tetragonal Co2NiAl [P4/mmm, #123]; r²SCAN+rVV10 (remark: doubtful: the cell and its end members may not have kept one structure); E_mix (ref. Ni3Al and Co3Al, both Pm-3m) 3.425 meV/atom
tetragonal CoNi5Al2 [I4/mmm, #139]; PBEsol+SOC (remark: doubtful: it includes the strain energy of another functional's geometry); E_mix (ref. Ni3Al and Co3Al, both Pm-3m) 13.95 meV/atom
tetragonal Co5NiAl2 [I4/mmm, #139]; optB88-vdW (remark: doubtful: it includes the strain energy of another functional's geometry); E_mix (ref. Ni3Al and Co3Al, both Pm-3m) 0.207 meV/atom